Simulation summary

36H-silicon carbide (P3m1) by HSE06 (remark: doubtful: it includes the strain energy of another functional's geometry) => enthalpy of formation -0.31 eV/atom [observed: SiC (cubic, beta, F-43m): formation enthalpy = -65.3 kJ/mol (298.15 K)]
C₄Cl₄S₃ (P-1) by optPBE-vdW => calculated direct band gap 1.761 eV
CH₃Cl₃Sn (Pnma), at a pressure of 2 GPa by r²SCAN+D3(BJ) => electron band mass 0.70 m0
D022 vanadium trialuminide by PBEsol => V/N 14.4 Å³/atom